{"compound": "MoZrO5", "space_group": "#15", "method": "r²SCAN shifted to the HSE06 gap", "lowest photon energy with direct absorption coefficient α_dir ≥ 1 μm⁻¹ [eV]": 3.94, "calculated optical absorption onset relative to Eg [eV]": 0.36, "lowest photon energy with direct absorption coefficient α_dir ≥ 10 μm⁻¹ [eV]": 4.58, "direct-transition absorption coefficient α(589 nm) [per μm]": 0.00, "limiting efficiency of a 0.5-micrometre-thick solar cell based on the direct absorption spectrum [%]": 0.2}
{"compound": "Bi2Mo3O12", "space_group": "C2/c", "method": "r²SCAN shifted to the HSE06 gap", "lowest photon energy with direct absorption coefficient α_dir ≥ 1 μm⁻¹ [eV]": 3.78, "calculated optical absorption onset relative to Eg [eV]": 0.04, "lowest photon energy with direct absorption coefficient α_dir ≥ 10 μm⁻¹ [eV]": 3.97, "direct-transition absorption coefficient α(589 nm) [per μm]": 0.00, "limiting efficiency of a 0.5-micrometre-thick solar cell based on the direct absorption spectrum [%]": 0.3}
{"compound": "Co2Ca3Si4O14", "space_group": "#8", "method": "r²SCAN+U shifted to the HSE06 gap", "lowest photon energy with direct absorption coefficient α_dir ≥ 1 μm⁻¹ [eV]": 3.39, "calculated optical absorption onset relative to Eg [eV]": 0.05, "lowest photon energy with direct absorption coefficient α_dir ≥ 10 μm⁻¹ [eV]": 4.07, "direct-transition absorption coefficient α(589 nm) [per μm]": 0.00, "limiting efficiency of a 0.5-micrometre-thick solar cell based on the direct absorption spectrum [%]": 1.7}
{"compound": "Sr3MgNb2O9 (strontium magnesium niobate)", "space_group": "#164", "method": "r²SCAN shifted to the HSE06 gap", "lowest photon energy with direct absorption coefficient α_dir ≥ 1 μm⁻¹ [eV]": 4.82, "calculated optical absorption onset relative to Eg [eV]": 0.56, "lowest photon energy with direct absorption coefficient α_dir ≥ 10 μm⁻¹ [eV]": 5.09, "direct-transition absorption coefficient α(589 nm) [per μm]": 0.00, "limiting efficiency of a 0.5-micrometre-thick solar cell based on the direct absorption spectrum [%]": 0.0}
{"compound": "C22H20Mn2N4O12P2", "space_group": "#2", "method": "r²SCAN+rVV10 shifted to the HSE06 gap", "lowest photon energy with direct absorption coefficient α_dir ≥ 1 μm⁻¹ [eV]": 3.14, "calculated optical absorption onset relative to Eg [eV]": 0.11, "lowest photon energy with direct absorption coefficient α_dir ≥ 10 μm⁻¹ [eV]": 5.02, "direct-transition absorption coefficient α(589 nm) [per μm]": 0.00, "limiting efficiency of a 0.5-micrometre-thick solar cell based on the direct absorption spectrum [%]": 1.6}
{"compound": "C10H14CoN4O8", "space_group": "#2", "method": "r²SCAN+rVV10 shifted to the HSE06 gap", "lowest photon energy with direct absorption coefficient α_dir ≥ 1 μm⁻¹ [eV]": 3.09, "calculated optical absorption onset relative to Eg [eV]": 0.02, "lowest photon energy with direct absorption coefficient α_dir ≥ 10 μm⁻¹ [eV]": 5.66, "direct-transition absorption coefficient α(589 nm) [per μm]": 0.00, "limiting efficiency of a 0.5-micrometre-thick solar cell based on the direct absorption spectrum [%]": 3.3}
{"compound": "BiNiO5As", "space_group": "#2", "method": "r²SCAN+U shifted to the HSE06 gap", "lowest photon energy with direct absorption coefficient α_dir ≥ 1 μm⁻¹ [eV]": 4.53, "calculated optical absorption onset relative to Eg [eV]": 0.13, "lowest photon energy with direct absorption coefficient α_dir ≥ 10 μm⁻¹ [eV]": 4.92, "direct-transition absorption coefficient α(589 nm) [per μm]": 0.00, "limiting efficiency of a 0.5-micrometre-thick solar cell based on the direct absorption spectrum [%]": 0.0}
{"compound": "CrMg3H8", "space_group": "#19", "method": "r²SCAN shifted to the HSE06 gap", "lowest photon energy with direct absorption coefficient α_dir ≥ 1 μm⁻¹ [eV]": 3.39, "calculated optical absorption onset relative to Eg [eV]": 0.11, "lowest photon energy with direct absorption coefficient α_dir ≥ 10 μm⁻¹ [eV]": 3.65, "direct-transition absorption coefficient α(589 nm) [per μm]": 0.00, "limiting efficiency of a 0.5-micrometre-thick solar cell based on the direct absorption spectrum [%]": 1.8}
{"compound": "SnPb2SrBr8", "space_group": "#10", "method": "r²SCAN+rVV10 shifted to the HSE06 gap", "lowest photon energy with direct absorption coefficient α_dir ≥ 1 μm⁻¹ [eV]": 3.33, "calculated optical absorption onset relative to Eg [eV]": 0.33, "lowest photon energy with direct absorption coefficient α_dir ≥ 10 μm⁻¹ [eV]": 3.51, "direct-transition absorption coefficient α(589 nm) [per μm]": 0.00, "limiting efficiency of a 0.5-micrometre-thick solar cell based on the direct absorption spectrum [%]": 1.8}
{"compound": "ZnTa2O6 (zinc tantalate)", "space_group": "#150", "method": "r²SCAN shifted to the HSE06 gap", "lowest photon energy with direct absorption coefficient α_dir ≥ 1 μm⁻¹ [eV]": 4.98, "calculated optical absorption onset relative to Eg [eV]": 0.17, "lowest photon energy with direct absorption coefficient α_dir ≥ 10 μm⁻¹ [eV]": 5.28, "direct-transition absorption coefficient α(589 nm) [per μm]": 0.00, "limiting efficiency of a 0.5-micrometre-thick solar cell based on the direct absorption spectrum [%]": 0.0}
{"compound": "CaHf7O15", "space_group": "P1", "method": "r²SCAN shifted to the HSE06 gap", "lowest photon energy with direct absorption coefficient α_dir ≥ 1 μm⁻¹ [eV]": 6.02, "calculated optical absorption onset relative to Eg [eV]": 0.18, "lowest photon energy with direct absorption coefficient α_dir ≥ 10 μm⁻¹ [eV]": 6.48, "direct-transition absorption coefficient α(589 nm) [per μm]": 0.00, "limiting efficiency of a 0.5-micrometre-thick solar cell based on the direct absorption spectrum [%]": 0.0}
{"compound": "ULi2Br6", "space_group": "#12", "method": "r²SCAN+U shifted to the HSE06 gap", "lowest photon energy with direct absorption coefficient α_dir ≥ 1 μm⁻¹ [eV]": 3.14, "calculated optical absorption onset relative to Eg [eV]": 0.20, "lowest photon energy with direct absorption coefficient α_dir ≥ 10 μm⁻¹ [eV]": 4.67, "direct-transition absorption coefficient α(589 nm) [per μm]": 0.00, "limiting efficiency of a 0.5-micrometre-thick solar cell based on the direct absorption spectrum [%]": 1.8}